Computed values

Q: What does hybrid DFT (HSE06) give for Zn2Rh3Ba (No. 191)?
A: The second-order elastic constant C44 is 51.05 GPa, the Poisson's ratio νH in the Hill approximation is 0.312, the polycrystalline P-wave velocity is 4.486 km s⁻¹, the transverse wave speed cT in a polycrystalline solid is 2.346 km s⁻¹ and the Debye temperature derived from elastic moduli is 297.4 K.

Task: estimate the DFT (r2SCAN) result for AlZnNi4Zr2 (No. 164).
Answer: density 7.361 g/cm³, average nearest-neighbor distance ⟨dNN⟩ 2.502 Å, lattice constant a 4.068 Å, unit-cell parameter c 8.020 Å and mean distance d_avg of the 8 nearest atoms from the Zr site 2.694 Å

Q: What does DFT (r2SCAN) give for V3C (No. 63)?
A: The volume per atom is 10.8 Å3/atom.

Task: estimate the DFT (PBEsol) result for MnCr2ZrO8 (No. 8).
Answer: E_form -2.16 eV atom⁻¹